## Pnma YCuS2(001) on Pnma GeSe(100)
r2SCAN+rVV10 results
work of separation per unit area: 0.40 J m⁻²
shortest nearest-neighbour distance across the interface: 2.42 Å
dipole potential step across the interface: 0.22 eV

## palladium(001) on top of matlockite-type lanthanum oxychloride (001)
r2SCAN+rVV10 with HSE06 band edges results
electron Schottky barrier: 2.19 eV

## I-42d ZnSnAs2(110) on P63/mmc WS2(0001)
r2SCAN+rVV10 with HSE06 band edges results
ΔEv (film relative to the substrate): 0.32 eV
ΔEc (film relative to the substrate): -0.54 eV

## lanthanum dicarbide on gallium nitride (0001)
DFT (r2SCAN) results
interfacial energy: 1.02 J m⁻²

## AgTaxNb1−xO3 (x = 0.75)/yttrium scandate, coherently strained to (001)-oriented AgTa0.75Nb0.25O3
a dielectric-dependent hybrid+SOC results
remark: this method failed a lab check: barrier for electrons
ΔEc (second layer relative to the first layer): 3.136 eV

## C2/c YNbO4(22-1) on P-3m1 ZrSe2(0001)
r2SCAN+rVV10 results
work of separation per unit area: 0.57 J m⁻²
shortest nearest-neighbour distance across the interface: 2.08 Å
dipole potential step across the interface: -0.45 eV

## titanium aluminide (101) on top of scheelite-type YLF(112)
r2SCAN+rVV10 results
remark: this method failed a lab check: a work of adhesion's change between two substrates
interface separation energy: 0.74 J m⁻²
work of adhesion (capped at twice the metal surface energy): 0.74 J m⁻²
equilibrium wetting angle θeq: 130 °

## copper monotelluride (001) (Pmmn)/zinc pyrovanadate (110) (C2/m) Schottky contact
r2SCAN+rVV10 with HSE06 band edges results
remark: this method failed a lab check: a barrier's change between two metals on one substrate
electron Schottky barrier: 0.46 eV
hole Schottky barrier: 2.99 eV

## scandium digermanide (001) (Cmcm)/diplatinum silicide (101) (I4/mmm) interface
r2SCAN+rVV10 results
work of separation per unit area: 2.69 J m⁻²
shortest nearest-neighbour distance across the interface: 2.38 Å
work function difference (film minus the substrate): -0.97 eV

## gold on O-terminated diamond(100)
DFT (r2SCAN) results
interfacial energy: -0.62 J m⁻²

## iridium(111) (Fm-3m)/zirconium(0001) (P63/mmc) interface
r2SCAN+rVV10 results
work of separation per unit area: 5.99 J m⁻²
shortest nearest-neighbour distance across the interface: 2.52 Å
work function difference (film minus the substrate): 1.17 eV

## crystalline MoWN2/a-Al2O3, with 2 interfacial O atoms per nm²
r2SCAN with HSE06 band edges results
remark: a learned potential made the glass; doubtful
hole Schottky barrier: 3.704 eV

## scandium trialuminide (111) on top of Al-terminated 211 MAX-type Ti2AlC(0001)
r2SCAN+rVV10 results
interface separation energy: 2.30 J m⁻²
work of adhesion (capped at twice the metal surface energy): 2.30 J m⁻²
equilibrium wetting angle θeq: 58 °
interfacial spacing d: 2.39 Å

## lanthanum oxychloride (001) (P4/nmm)/titanium(10-10) (P63/mmc) interface
r2SCAN+rVV10 results
remark: an idealized interface; this method failed its lab check
relaxed-ion interfacial 1/C: -1.1 m²/F
ΔEOT in the static (relaxed-ion) limit: -0.4 Å

## gallium nitride (100) (F-43m)/silicon carbide (100) (F-43m) interface, coincidence cell 2
hybrid DFT (HSE06) results
remark: this method missed its lab check
ΔEc (film relative to the substrate): 0.43 eV
expt.: the interface of SiC with GaN: conduction band offset = 0.62 eV (in size, on 6H-SiC, type-II)

## titanium on InAlP2(001)
DFT (r2SCAN) results
interfacial energy: -1.53 J m⁻²

## vanadium monoboride (010) (Cmcm)/BaHfN2(001) (P4/nmm) Schottky contact
r2SCAN+rVV10 with HSE06 band edges results
remark: this method failed a lab check: a barrier's change between two metals on one substrate
electron Schottky barrier: -0.04 eV
hole Schottky barrier: 2.18 eV

## molybdenum diphosphide (010) (Cmc21)/molybdenum digermanide (001) (Pnma) interface
r2SCAN+rVV10 results
work of separation per unit area: 2.64 J m⁻²
shortest nearest-neighbour distance across the interface: 2.21 Å
work function difference (film minus the substrate): 0.63 eV

## HfNI on HfSSe
r2SCAN+rVV10 with HSE06 band edges results
remark: this method failed a lab check: barrier for holes
ΔEv (bottom layer relative to the top layer): -0.956 eV

## Cu(111) on SrSnO3(001) (orthorhombic perovskite structure)
r2SCAN+rVV10 results
interfacial spacing d: 1.32 Å

## silver aluminum selenide (110) (I-42d)/cadmium germanium arsenide (110) (I-42d) interface
r2SCAN+rVV10 with dielectric-dependent hybrid r2SCAN band edges results
remark: not checked against measurements
ΔEv (film relative to the substrate): -1.25 eV
ΔEc (film relative to the substrate): 1.08 eV

## Tl-doped Ti
DFT (r2SCAN) results
dγ_SF/dc: -27.051 mJ/m² per at.%
SF energy of the undoped metal: 349.498 mJ/m²
solute relaxation volume: 4.561 Å³

## crystalline W3TiC4/a-HfSiO4
DFT (r2SCAN) results
remark: a learned potential made the glass
Φm,vac (separated metal slab): 4.049 eV
rigid work of separation: 0.941 J m⁻²

## trititanium aluminide (10-10) (P63/mmc)/Ca4As2O(001) (I4/mmm) interface
r2SCAN+rVV10 results
shortest nearest-neighbour distance across the interface: 2.63 Å
dipole potential step across the interface: 1.28 eV